DFT results

CaZr0.25Sn0.75O3/KTaO3 on KTaO3(001) | a dielectric-dependent hybrid with spin–orbit coupling | hole barrier from the first layer into the second: -0.558 eV | calculated first layer's gap: 5.676 eV | calculated second layer's gap: 3.775 eV